Simulation summary

We ran r2SCAN on r2SCAN+rVV10 geometries on a surface O atom (bonded to 3 Zr, and to Hf of the adsorbate; 0.8 Å below the adsorbate-free surface's top heavy atom) beside intact adsorbed Hf(NMe2)4 on hydroxylated monoclinic ZrO2(-111) surface (4.5 bridging OH/nm²) (adsorbed at an areal density of 0.75/nm²) (remark: a bond of the surface opens) and found that its Bader charge of O (ground state) is -1.36 e and its Bader charge of O (with the core hole, counting its charge) is -0.84 e.
When a surface O atom (bonded to 2 Hf, and to Si of the adsorbate; 0.2 Å below the adsorbate-free surface's top heavy atom; one of 2 alike) beside intact adsorbed Si2Cl6 on bare monoclinic HfO2(001) (coverage 0.95 per nm²) is calculated with r2SCAN on r2SCAN+rVV10 geometries (remark: the surface is metastable, as it has a lower form; at best metastable, as a reacted form is lower), the Bader charge of O (ground state) is -1.47 e, the Bader charge of O (with the core hole, counting its charge) is -0.89 e and the range of the initial-state O 1s shifts over the like atoms (highest less lowest) is 0.24 eV.
When a surface O atom (bonded to Si, and to Si of the adsorbate; 0.3 Å below the adsorbate-free surface's top heavy atom) beside the adsorbed product of the step O-SiH3* + H2O2 → O-SiH2(OOH)* + H2 (earlier: SiH3(NiPr2) binds at O-H and loses NiPr2 as HNiPr2) on silanol-terminated SiO2 (α-cristobalite, (101) face) with 4.9 single ≡Si–OH sites per nm² (adsorbed at an areal density of 0.61/nm²) is calculated with r2SCAN on r2SCAN+rVV10 geometries (remark: the product may have lower forms), the Bader charge of O (ground state) is -1.64 e and the Bader charge of O (with the core hole, counting its charge) is -0.91 e.
We ran r2SCAN on r2SCAN+rVV10 geometries on an O atom (in a molecule with no bond to the surface; bonded to C; accepting 2 H bonds from O) of intact adsorbed benzaldehyde on hydroxyl-terminated α-Al2O3(0001) at a bridging OH coverage of 15.3 nm⁻² (adsorbed at an areal density of 0.73/nm²) (remark: less sure, as electrons probably drifted into a level that the hole pulls down) and found that its Bader charge of O (with the core hole, counting its charge) is -0.71 e and its adsorbate's gain of Bader electrons with the core hole (which overstates the charge transfer) is 0.25.
When a surface O atom (bonded to H and Si, and to Al of the adsorbate; donating an H bond to N; 0.9 Å below the adsorbate-free surface's top heavy atom) beside intact adsorbed AlMe3 on amorphous Si2N2O surface with NH2, OH and NH densities of 1.7, 3.4 and 3.4 nm⁻², respectively (adsorbed at an areal density of 0.85/nm²) is calculated with r2SCAN on r2SCAN+rVV10 geometries (remark: one small patch, and a learned potential made the glass; the surface is metastable, as it has a lower form), the Bader charge of O (ground state) is -1.56 e and the Bader charge of O (with the core hole, counting its charge) is -0.96 e.
We ran r2SCAN on r2SCAN+rVV10 geometries on an O atom (bonded to O, and to Ge of the surface; one of 2 alike) of intact adsorbed O2 on pristine p(2×2)-reconstructed Ge(100) with buckled dimers (adsorbed at an areal density of 0.78/nm²) (remark: at best metastable, as a reacted form is lower) and found that its Bader charge of O (ground state) is -0.59 e and its range of the initial-state O 1s shifts over the like atoms (highest less lowest) is 0.07 eV.
We ran r2SCAN on the lanthanum-hydrogen pair (La_{Hf}–H_{i}) in hafnium zirconate (HfZrO4) [Pc] (ferroelectric orthorhombic phase with alternating (001) planes of Hf and Zr, q = -2) and found that its Bader charge of O (one atom 2.0 Å from the defect's centre) is -1.33 e, its Bader charge of O (one atom 2.1 Å from the defect's centre) is -1.31 e, its Bader charge of O (mean over 2 atoms 2.4 Å from the defect's centre) is -1.33 e, its Bader charge of Zr (one atom 2.6 Å from the defect's centre) is 2.59 e, its Bader charge of Hf (one atom 2.7 Å from the defect's centre) is 2.61 e and its Bader charge of O (one atom 2.9 Å from the defect's centre) is -1.33 e.
When an O atom (bonded to C and Ru; O-C 1.25 Å, O-Ru 2.11 Å) of intact adsorbed Ru(acac)3 on bare Ru(0001) surface (adsorbed at an areal density of 0.63/nm²) is calculated with r2SCAN on r2SCAN+rVV10 geometries (remark: partly dissociated, with a bond stretched by over 18%), the Bader charge of O (ground state) is -1.19 e, the Bader charge of O (with the core hole, counting its charge) is -0.74 e and the adsorbate's gain of Bader electrons with the core hole (which overstates the charge transfer) is 0.82.
We ran r2SCAN on r2SCAN+rVV10 geometries on a surface O atom (bonded to O and 3 La; 2.7 Å below the adsorbate-free surface's top heavy atom) beside reacted ClF3 (split into ClF2 (on La) and F (on La)) on hydroxylated (0001) surface of hexagonal La2O3 with 10.0 OH groups per nm² (adsorbed at an areal density of 0.83/nm²) (remark: one of several forms of this termination; the surface is metastable, as it has a lower form; other products may be lower; a little less sure, as it converged slowly) and found that its Bader charge of O (with the core hole, counting its charge) is -0.43 e.
We ran r2SCAN on r2SCAN+rVV10 geometries on an O atom (in HO2Ru; bonded to Ru) of reacted RuO4 (split into HORu (with H from the slab, on C) and 3 × O (on Si)) on CH3-terminated Si(111) (one CH3 per surface Si atom) (adsorbed at an areal density of 0.87/nm²) (remark: other products may be lower; less sure, as electrons probably drifted into a level that the hole pulls down) and found that its Bader charge of O (with the core hole, counting its charge) is -0.47 e and its adsorbate's gain of Bader electrons with the core hole (which overstates the charge transfer) is 0.60.
When the hafnium-oxygen pair (Hf_{Y}–O_{i}) in cubic yttrium sesquioxide [Ia-3] (charge -1, on the Y site with 6 O at 2.25 to 2.33 Å, atom: O with 1 Hf at 2.06 Å, 3 Y at 2.26 to 2.29 Å and 4 O at 2.50 to 2.66 Å, part of the defect) is calculated with r2SCAN, the Bader charge of O (ground state) is -1.36 e and the change in the Bader charge of O (from the perfect crystal) is 0.11 e.
We ran r2SCAN on Ca on Ga's site next to Hf on Ga's site in beta-Ga2O3 [C2/m] (charge 0, on the Ga site with 6 O at 1.94 to 2.07 Å) and found that its Bader charge of O (mean over 3 atoms 3.6 Å from the defect's centre) is -1.31 e, its Bader charge of Ga (one atom 4.1 Å from the defect's centre) is 2.00 e, its Bader charge of Ga (one atom 4.2 Å from the defect's centre) is 2.00 e, its Bader charge of Ga (one atom 4.6 Å from the defect's centre) is 2.00 e and its Bader charge of Ga (one atom 4.7 Å from the defect's centre) is 2.00 e.
When an O atom (bonded to 3 Ta of the surface) of reacted NO (split into N (on Ta) and O (on Ta)) on bare Ta(110) surface (adsorbed at an areal density of 0.81/nm²) is calculated with r2SCAN on r2SCAN+rVV10 geometries (remark: other products may be lower), the Bader charge of O (ground state) is -1.24 e, the Bader charge of O (with the core hole, counting its charge) is -0.80 e and the adsorbate's gain of Bader electrons with the core hole (which overstates the charge transfer) is 0.56.